Simulation summary

## LiNi$_{3}$FeO$_{5}$ [Cm, No. 8]
r2SCAN+U results
energy of formation: -1.51 eV per atom

## Pr6Fe13Pd [I4/mcm]
r2SCAN meta-GGA results
energy of formation: -0.03 eV per atom

## scheelite-type KOsO$_{4}$
r2SCAN meta-GGA results
density: 4.78 g/cm³
energy above competing phases: -33 meV/atom
cohesive energy: 4.79 eV/atom

## Li3Mn2P2F [Imm2]
r2SCAN meta-GGA results
volume: 14.8 Å³ per atom

## NiZrS$_{2}$ [C2/m, No. 12]
r2SCAN meta-GGA results
net moment: 0.00 μB per atom

## UIr$_{2}$Si$_{2}$ [P4/nmm, No. 129]
r2SCAN meta-GGA results
density: 13.45 g/cm³
energy above competing phases: 16 meV/atom
cohesive energy: 6.77 eV/atom
states at Fermi level: 0.63 per eV per atom

## K$_{3}$Cu$_{4}$F$_{13}$ [I4/mmm, No. 139]
r2SCAN meta-GGA results
largest atomic moment: 1.01 μB
magnetisation: 0.00 T
size of the spin polarisation at Fermi level: 0.0 %
lead of parallel spins over the best other order: -31 meV per magnetic atom

## CuAs$_{4}$Br [P-1, No. 2]
r2SCAN meta-GGA results
volume: 25.3 Å³ per atom